Computed values

Formula, Space group, System, Theory, Result
Sr2RuNbO6, C2/m, -1.6% biaxial strain in the (001) plane, DFT-PBEsol, longest distance from Sr to its first shell of neighbours 3.089 Å; strain normal to the (001) plane 1.699 %
Sr2ZrTiO6, Amm2, at 2 GPa, DFT-PBEsol, longest distance from Sr to its first shell of neighbours 3.143 Å; change in volume -1.359 %
Sr2Ga3Al5, P2, at 4 GPa, DFT-PBEsol, longest distance from Sr to its first shell of neighbours 3.515 Å; change in volume -5.903 %
SrTiO3 (strontium titanium oxide), Amm2, -, DFT-PBEsol, longest distance from Sr to its first shell of neighbours 2.817 Å
Ba2SrTi3O9, Cm, +0.5% biaxial strain in the (001) plane, DFT-r2SCAN, longest distance from Sr to its first shell of neighbours 2.955 Å
SrCaTiSnO6, Pmmm, -, DFT-PBEsol, longest distance from Sr to its first shell of neighbours 2.812 Å
Sr6Ru2ZnO12, C2/m, +2.4% biaxial strain in the (001) plane, DFT-PBEsol, longest distance from Sr to its first shell of neighbours 2.958 Å; strain normal to the (001) plane -1.774 %
SrC2-II, C2/c, -1% uniaxial strain along [001], DFT-PBE, longest distance from Sr to its first shell of neighbours 3.003 Å; mean transverse strain 0.384 %
BaSrZr2O6, Pmm2, -1.5% uniaxial strain along [010], DFT-PBEsol, longest distance from Sr to its first shell of neighbours 3.245 Å; mean transverse strain 0.382 %
SrHfO3 (strontium hafnium oxide), Imma, +0.5% uniaxial strain along [100], DFT-PBEsol, longest distance from Sr to its first shell of neighbours 2.617 Å; mean transverse strain -0.115 %
SrPbTi2O6, Pmm2, -, DFT-PBEsol, longest distance from Sr to its first shell of neighbours 2.908 Å
Sr2Zr2OSe5, Amm2, at 3 GPa, DFT-PBE, longest distance from Sr to its first shell of neighbours 3.547 Å; change in volume -8.455 %